| crystal | symmetry | system | functional | result |
|---|---|---|---|---|
| TiNbCu4Al2 | P4/mmm | - | DFT (PBEsol) | atomic volume 13.5 Å³ per atom |
| CdZn3O4 | P-4m2 | -0.75% biaxial strain in the (001) plane | PBE0 | strong-absorption edge at α = 10 × 10⁴ cm⁻¹ 2.662 eV; reflectivity at 589 nm 12.77 %; index of refraction n for 589 nm light 2.112; extinction coefficient at 589 nm 0.000; index of refraction n for 193 nm light 1.842; extinction coefficient at 193 nm 0.389 |